- AuAsS (Pca2₁, #29), -1.5% biaxial strain in the (001) plane: HSE06+D3 theoretical band gap 0.88 eV
- Mg₅Ag₆Pb (Immm, #71): HISS volume 19.3 Å³ per atom
- Pd₈Sn₃Pb (Pm, #6), -1% uniaxial strain along [100]: PBEsol density of states within about 0.4 eV of the Fermi level 0.373 states/eV per atom, energy relative to the unstrained cell 0.495 meV/atom, uniaxial stress, positive in tension -1.083 GPa
- SrMg₂Ni (Cmcm, #63): PET-OMat-S (machine-learned potential) lowest optical phonon at the zone centre (negative if imaginary) 52.64 cm⁻¹
- C3H6Te (P21/c): r²SCAN+D4 volume 11.3 Å³ per atom
- Hf₂W₂SSe₇ (P3m1, #156): r²SCAN+rVV10 (remark: doubtful: it includes the strain energy of another functional's geometry) formation energy -0.92 eV per atom
- Y3VO6 (R3): PBEsol formation energy -3.21 eV per atom
- Pb₂Zn₂Se₃Te (P3m1, #156): PBEsol (remark: doubtful) mean electronic relative permittivity 9.604, long-wavelength refractive index (mean over directions) 3.099
- β-Li₃TaO₄, at 2.5 GPa: PBEsol electron effective mass 1.45 electron masses
- RhCo₆Pt (P6̄m2, #187): PBEsol magnetic moment 1.42 μB per atom
- ZrPd2Ge3 (I4/mmm): BEEF-vdW (remark: doubtful: it includes the strain energy of another functional's geometry) formation energy -0.35 eV per atom
- Au₃BiSe₄ (I4̄2m, #121): r²SCAN+D3(BJ) density of states within about 0.2 eV of the Fermi level 0.577 states/eV per atom